Si₃₀B₈O₇₂ glass (a borosilicate with cation ratio B:Si = 4:15), reaction Si-O + HCl → Si-Cl + H-O of one molecule with one Si-O bond, for cleavage of one 1.62 Å bond selected for a low transition-state energy, where the attacked Si has 4 O neighbors and the departing O has 2 Si neighbors, with an Si–O–Si angle of 127°
functional: PBE0-D3(BJ) on r2SCAN+rVV10 geometries
remark: not checked against measurements; the glass is a bond-switching model
energy of the molecule beside the bond before it reacts (relative to the free gas and the empty glass): -0.43 eV

amorphous GeSe2, reaction Ge-Se + H2S → Ge-SH + H-Se of one molecule with one Ge-Se bond, at one 2.36 Å bond picked as typical, with the attacked Ge bonded to 4 Se, and the leaving Se to 2 Ge at an angle of 102° to the bond
functional: r2SCAN on r2SCAN+rVV10 geometries
remark: not checked against measurements; a learned potential made the glass
energy of the molecule beside the bond before it reacts (relative to the free gas and the empty glass): 0.76 eV

amorphous As2Se3, reaction As-As + HCl → As-Cl + H-As of one molecule with one As-As bond, at one 2.52 Å bond picked as typical, with the attacked As bonded to 2 Se and 1 As, and the leaving As to 2 Se and 1 As at angles of 93° and 106° to the bond
functional: PBE0-D3(BJ) on r2SCAN+rVV10 geometries
remark: not checked against measurements; a learned potential made the glass
energy of the molecule beside the bond before it reacts (relative to the free gas and the empty glass): -0.38 eV

a-La₂O₃, reaction La-O + H2 → La-H + H-O of one molecule with one La-O bond, one site picked for a low TS, d(La–O) = 2.44 Å, CN(attacked La) = 6 O, CN(leaving O) = 4 La, ∠La–O–La = 90°, 119°, 137° to the bond
functional: r2SCAN+rVV10
remark: not checked against measurements; a learned potential made the glass; the search is unsure in glasses with a metal
energy of the molecule beside the bond before it reacts (relative to the free gas and the empty glass): 0.01 eV